Simulation summary

- AlN in P6_3mc, Ge replacing Al at a mixed edge–screw threading dislocation with an a+c Burgers vector, 1/3⟨11-23⟩(1-100) slip system, dislocation line along [0001], lowest-energy core configuration found, 1 defect per 10.0 Å of dislocation length: r²SCAN dNN(Ge) at the dislocation core, q = +1 1.84 Å, Löwdin charge on Ge at the dislocation core in charge state +1 1.25 e, distance of the lowest-energy site from the dislocation core centre, charge state +1 2.5 Å, excess Voronoi volume, in the undecorated dislocation core, of the lowest-energy site for defect charge +1 1.9 %
- GaAs in F-43m, Ge on As's site at the As core of the 90° Shockley partial, Burgers vector 1/6⟨112⟩, line along ⟨110⟩, glide plane (111), core structure: glide set, with the double-period reconstruction, one defect per 16.0 Å of line: r²SCAN nearest-neighbor distance of Ge in bulk, q = -1 2.40 Å, Löwdin charge of Ge in the bulk, charge state -1 -0.16 e